DFT results

According to mTASK, Y3O4Br (P4/mmm) has an electron effective mass m* of 1.02 mₑ.
At the HLE16 level, ZrAu2K2Te4 (C2) shows an electron effective mass m* of 4.33 mₑ.
At the HSE06+D3 level, La2GeBr2 (P-3m1) (+2.25% shear strain between [1-100] and [11-20]) (remark: doubtful) shows an electron effective mass m* of 0.33 mₑ.
At the AM05 level, Ca2LuSbO6 (C2/m) shows an electron effective mass m* of 0.40 mₑ.
According to HSE06, PbB2O3F2 (P31m) has an electron effective mass m* of 0.93 mₑ.
According to r²SCAN, fluorite CaF2 (-0.5% [111] uniaxial strain) has an electron effective mass m* of 0.56 mₑ.
According to PBEsol, Ag2BaSiO3Se (Cmm2) (-2% (100) biaxial strain) has an electron effective mass m* of 0.30 mₑ.
Measurements on SiO2 (amorphous) find an electron mass of 0.5 m_e (film, tunnelling effective mass, thermally grown thin oxide, Fowler-Nordheim tunnelling). According to optB88-vdW, β-cristobalite SiO2 (I-42d) (biaxially strained by +2.4% in the (100) plane, cell otherwise fixed) has an electron effective mass m* of 0.58 mₑ.
At the r²SCAN+D3(BJ) level, HgTeSe2 (C2/m) (remark: doubtful) shows an electron effective mass m* of 0.24 mₑ.
According to HSE06, C6Cl4S6Ru2 (C2/m) (at 2 GPa) (remark: doubtful) has an electron effective mass m* of 0.92 mₑ.
At the HSE06 level, Pt2CaSrO6 (C2/m) shows an electron effective mass m* of 1.05 mₑ.
According to MS0, Sc2LuLa3O9 (P3m1) (-2% (0001) biaxial strain) has an electron effective mass m* of 1.70 mₑ.
At the EV93 level, CH4N2Se (Pmc2_1) (+5.4% [100]/[001] shear strain) shows an electron effective mass m* of 2.62 mₑ.
At the MS1 level, TeAsI (C2) shows an electron effective mass m* of 0.38 mₑ.
At the mBJ level, In2Al3CuSe8 (P-4) shows an electron effective mass m* of 0.25 mₑ.
At the PBEsol level, Ge2TiSiO8 (Pmmm) shows an electron effective mass m* of 0.77 mₑ.